Computed values

According to HSE06 on r2SCAN geometries, a Zn atom (bonded to 3 O and 2 H; to 4 O without the defect; 1.83 Å from the defect) at an O vacancy holding two H (charge 0; as two H on metals; the missing O was bonded to 2 Ga and 1 Zn; nearest metals Zn at 1.8 Å, Ga at 2.0 Å, Ga at 2.2 Å, In at 3.6 Å and Zn at 3.7 Å) in amorphous InGaZnO₄ quenched at 270 K/ps (remark: such values missed their lab check; a learned potential made the glass; includes a lasting rearrangement of the glass) has a ⁶⁷Zn NMR quadrupolar coupling parameter C_Q of -28.7 MHz.